wurtzite AlN in P63mc, C on N's site next to Li on Al's site, charge 0, spin 1/2, about Cs symmetry, nucleus: N with 4 Al at 1.86 to 1.88 Å, 2.79 Å from the atom with the most spin, mean of 2 alike
functional: r²SCAN on HSE06 geometries
remark: this charge is never the stable one
¹⁴N quadrupole coupling constant e²qQ/h: 0.52 MHz
spin-up minus spin-down electron count in the atom's Voronoi cell: 0.028 electrons